First-principles data

Task: estimate the rev-vdW-DF2 result for the band of the Si-Cl stretch of Cl bonded to Si (mixed with the motion of the slab's own bonds; the lower in wavenumber of 2 such; 7 modes per cell) on (2×1)-reconstructed Si(100) surface with each dimer atom capped by a single Cl (A_cell = 1.2 nm²).
Answer: intensity-weighted centroid of the harmonic frequencies 528 cm-1

Q: What does rev-vdW-DF2//r2SCAN+rVV10 give for the reaction Hf(NMe2)4 → Hf(NMe2)3* + NMe2* (Hf(NMe2)4 = tetrakis(dimethylamido)hafnium) at a full inhibitor layer of iodoethane (bound by EtI → C2H5* + I*; 2.7 per nm²), less one molecule per cell, on clean Cu(111) (slab cell with a surface area of 1.48 nm²) (remark: not checked against measurements; the inhibitors move aside, over an unknown barrier)?
A: The ETS − E(separated reactants) is 0.45 eV, the activation energy from the adsorbed state is 1.36 eV and the energy of the adsorbed products relative to the separated reactants is 0.39 eV.